| crystal | symmetry | system | theory | remark | result |
|---|---|---|---|---|---|
| NbV5Fe2 | I4/mmm | - | PBEsol | - | atomic volume 12.6 Å³/atom |
| AsSeCl | P63mc | sheet, 2 layers | rVV10 | - | energy of cleavage 0.47 J m-2 |
| UCuBi2(100) slab | P4/nmm | film 4.5 angstroms in thickness | HISS | not the ground state | net spin moment 0.75 Bohr magnetons per atom |
| L10 NiFe | P4/mmm | iron-site antimony, site fraction 1/16 | PBEsol | - | substitutional energy 0.18 eV |
| Ag2Al | C2/c | (001) surface, 11.5 Å film | HSE06 | - | electronic DOS in a window of about ±0.2 eV centered on the Fermi energy 0.251 states/eV per atom |
| HfAgZn | P-62m | - | MACE-MPA-0 (machine-learned potential) | - | single-crystal elastic constant C44 42.39 GPa; Poisson's ratio (Voigt–Reuss–Hill average) 0.333; v_L (polycrystal) 3.910 km s⁻¹; shear sound speed (polycrystalline) 1.955 km s⁻¹; Θ_D (elastic) 249.5 K |
| SrHOBr(11-20) slab | P6_3mc | film 6.2 angstroms in thickness | r²SCAN+D3(BJ) | - | calculated minimum direct band gap 4.668 eV |
| In2Al5As7 | Cm | neutral arsenic antisite on the indium site (site 2 of 2), cell size N_atoms = 42 | B3PW91 | - | calculated maximum gap around the Fermi energy 1.554 eV; calculated ε(lowest unoccupied) − ε(highest occupied) 1.554 eV |
| Hf5TaFe4(110) slab | P4/mmm | film 8.8 angstroms in thickness | HSE06 | doubtful: it includes the strain energy of another functional's geometry | specific surface energy 2.63 J m-2 |
| Y2Pd5Ge2 | P4/mmm | - | MS-PBEl | - | electronic DOS in a window of about ±0.4 eV centered on the Fermi energy 0.365 states/eV per atom |
| Sr3FeN3 | P6_3/m | neutral nitrogen-site vacancy, cell size N_atoms = 28 | PBEsol | - | electronic DOS in a window of about ±0.4 eV centered on the Fermi energy 0.410 states/eV per atom; spin polarization near E_F -9.64 %; total spin moment per cell 0.853 μ_B; largest atomic spin magnetic moment 1.445 μ_B |
| Rb2MgCl2I2 | I4/mmm | - | r2SCAN | - | atomic volume 34.1 Å³/atom |
| PtPd3Te4Se4 | Cm | - | PET-MAD-S 1.6 (machine-learned potential) | doubtful: it includes the strain energy of another functional's geometry | mixing energy relative to PtPd3Te8 and PtPd3Se8 in the C2/m structure -3.589 meV per atom |
| Pd6AlSn2 | P-62m | - | SevenNet-0 (machine-learned potential) | doubtful: it relaxed to a cell whose proportions differ from the given one's by over 8% | lowest optical-branch frequency at the BZ center (negative for an imaginary mode) 55.38 1/cm |
| Cs2PtH4 | P42/mnm | - | DD-r²SCANH | - | calculated maximum gap around the Fermi energy 5.802 eV; calculated ε(lowest unoccupied) − ε(highest occupied) 5.802 eV |
| CaSb2F12 | P-1 | - | PET-MAD-S 1.6+D3(BJ) (machine-learned potential) | without LO-TO splitting | highest Γ-point phonon frequency 702 1/cm |
| In2Al3P2As3 | Imm2 | neutral arsenic antisite on the phosphorus site (next to 4 Al), 30-atom supercell, referenced to the pure elements | MS-PBEl | doubtful: it includes the strain energy of another functional's geometry | energy of formation 0.24 eV |
| Nb4MoS10 | R3m | neutral sulfur-site vacancy (site 1 of 10), cell size N_atoms = 45 | r²SCAN+D3(BJ) | - | average displacement of first-nearest-neighbor atoms away from the defect site 0.202 Å; maximum displacement of a host atom from its unrelaxed position 0.510 Å |
| Ge2STe(110) slab | P2_1/m | film 13.1 angstroms in thickness | HSEsol+SOC | - | calculated VBM–CBM gap 1.13 eV |
| ThOPo | P4/nmm | free-standing 2D crystal, 1 layer thick | optPBE-vdW | doubtful: it includes the strain energy of another functional's geometry | formation enthalpy -2.57 eV/atom |
| La4Ni3Sb8 | Fmm2 | antimony-site lead (site 3 of 3), site fraction 1/16 | MACE-MPA-0 (machine-learned potential) | - | substitutional energy 1.05 eV |
| WRu2Zn | P4/mmm | (110) surface, 8.6 Å film | HISS | - | workfunction 5.01 eV |
| Cd2ZnS2Te(100) slab | Imm2 | film 4.1 angstroms in thickness | HSE06 | - | electron affinity (EA) 3.22 eV |
| Pd2PtGe2(010) slab | Cmc2_1 | film 6.8 angstroms in thickness | r2SCAN | - | nearest-neighbor distance averaged over all atoms 2.460 Å; geometric slab thickness excluding atomic radii 5.625 Å; smallest interatomic separation 2.426 Å |